According to PET-OMAD-S (machine-learned potential), the (100) facet of orthorhombic OsB2 (8.7 Å slab) has a specific surface energy of 2.7 J/m2.
According to PET-OMat-S (machine-learned potential), the (001) facet of orthorhombic NiGe (8.8 Å slab) has a specific surface energy of 1.2 J/m2.
According to r2SCAN meta-GGA, the (001) facet of TiGeSi (space group C2/c) (10.9 Å slab) (remark: doubtful: it includes the strain energy of another functional's geometry) has a specific surface energy of 1.8 J/m2.
At the PET-OMat-S (machine-learned potential) level, the (100) facet of CeFeCoP2 (space group I-4m2) (5.6 Å slab) shows a specific surface energy of 1.7 J/m2.
According to DFT (PBEsol), the (100) facet of ScInN2 (space group C2/m) (13.7 Å slab) has a specific surface energy of 1.0 J/m2.
At the rigid-ion Morse (force field) level, the (11-20) facet of MgZn3O4 (space group R-3m) (4.6 Å slab) shows a specific surface energy of 2.0 J/m2.
At the PET-OMat-S (machine-learned potential) level, the (100) facet of D022-TiGa3 (7.6 Å slab) shows a specific surface energy of 1.3 J/m2.
At the PW91 level, the (10-10) facet of delafossite CuRhO2 (4.5 Å slab) shows a specific surface energy of 1.1 J/m2.
At the RPBE level, the (11-20) facet of Cd3SSe2 (space group P-3m1) (5.9 Å slab) (remark: doubtful: it includes the strain energy of another functional's geometry) shows a specific surface energy of 0.5 J/m2.
According to PET-OMat-S (machine-learned potential), the (101) facet of Bi2O2S (space group I4/mmm) (11.1 Å slab) has a specific surface energy of 0.3 J/m2.
According to r2SCAN meta-GGA, the (110) surface of tetragonal zircon BiVO4 (space group I41/amd) (10.5 Å film) (remark: doubtful: it includes the strain energy of another functional's geometry) has a specific surface energy of 0.6 J/m2.
At the MS2 level, the (100) facet of SnGeO4 (space group P-421m) (9.3 Å slab) (remark: doubtful: it includes the strain energy of another functional's geometry) shows a specific surface energy of 1.2 J/m2.